We ran r²SCAN on an O vacancy with added 2 H near the interface of monoclinic HfO2(001) on amorphous SiO2 (0.7 Å into the monoclinic HfO2 from interface 1) (remark: one site in one model; a metastable level in HSE06; the passivant doesn't stay bonded at the defect; its depth differs with its charge; the same calculation in HSE06 missed its lab check) and found that its transition level above valence band of monoclinic HfO2 (+3/+2) is 0.50 eV.